Computed values

When MgGeWN4 (#146) is calculated with r2SCAN, the net magnetic moment μ is 0.00 μ_B/atom.